Calculated properties

| compound | space group | method | remark | result |
|---|---|---|---|---|
| NpCoBeP₂ | No. 119 | r2SCAN meta-GGA | - | Im ε_inter at ħω = 0.5 eV 36; Im ε_inter at ħω = 0.75 eV 26; Im ε_inter at ħω = 1 eV 28; Im ε_inter at ħω = 1.25 eV 29; Im ε_inter at ħω = 1.5 eV 26; Im ε_inter at ħω = 2 eV 17 |
| Cu₃Au₂Ge | No. 65 | r2SCAN meta-GGA | - | formation energy per atom 0.0 eV atom⁻¹ |
| FrGdMo₂O₈ | No. 13 | HSE06 hybrid DFT | - | calculated band gap 5.1 eV |
| Rh2SnTe | P21/c | r2SCAN meta-GGA | - | elastic constant C44 77.6 GPa; elastic constant C55 77.2 GPa; elastic constant C66 55.0 GPa; elastic constant C15 1.1 GPa; elastic constant C25 -1.7 GPa; elastic constant C35 1.4 GPa |
| CaYBi | No. 139 | r2SCAN+rVV10 | - | modulus of the Y atomic spin moment with SO coupling 0.42 μB; net spin moment with SOC 0.73 μB per formula unit |
| Pd₂Al₅ | No. 15 | r2SCAN meta-GGA | - | Bader volume averaged over Pd sites 31.0 Å³; Bader volume averaged over Al sites 9.8 Å³ |
| Mg₈Sn₂Bi | No. 12 | r2SCAN meta-GGA | - | elastic constant C44 18.6 GPa; elastic constant C55 14.5 GPa; elastic constant C66 18.5 GPa; elastic constant C15 -1.8 GPa; elastic constant C25 -7.1 GPa; elastic constant C35 -2.8 GPa |
| Zr₈FeRh₃ | No. 21 | r2SCAN meta-GGA | - | formation energy per atom -0.4 eV atom⁻¹ |
| LaRh₅P₂ | No. 71 | r2SCAN meta-GGA | - | mean atomic volume 16 Å³/atom |
| CaBiGaO₄ | No. 63 | r2SCAN meta-GGA | - | energy above the ground-state hull 92 meV/atom; crystal binding energy relative to isolated atoms 4.73 eV atom⁻¹; density 6.17 g/cm³; formation energy with SOC -2.013 eV atom⁻¹ |
| LaAgP₄O₁₂ | No. 14 | r2SCAN meta-GGA | - | B0 50 GPa |
| Ca₂LaAg₂Sn₂ | No. 166 | r2SCAN meta-GGA | metallic, and in good metals electrons carry most of the heat | ratio of bulk modulus to shear modulus 1.43; longitudinal elastic wave velocity (vl) 3.89 km/s; S-wave velocity VS 2.34 km/s; mean acoustic wave velocity 2.59 km/s; Debye temperature TD 255 K; minimum phonon thermal conductivity 0.52 W/(m·K) |
| NaScZrO₄ | No. 26 | HSE06 hybrid DFT | - | calculated smallest valence-to-conduction band separation at the same k-point 5.49 eV; calculated E_gap with SO coupling 5.47 eV |
| PdPt₄Au₂ | No. 65 | HSE06 hybrid DFT | - | calculated band gap 0.0 eV |
| Li4MgSeO6 | C2 | r2SCAN meta-GGA | - | Bader volume averaged over Li sites 2.9 Å³; Bader volume averaged over Mg sites 4.4 Å³; Bader volume averaged over Se sites 6.3 Å³; Bader volume averaged over O sites 13.5 Å³ |
| NiSbAs | Pmn21 | r2SCAN meta-GGA | - | R(450 nm) 61 %; R(550 nm) 62 %; R(633 nm) 60 %; R(650 nm) 60 % |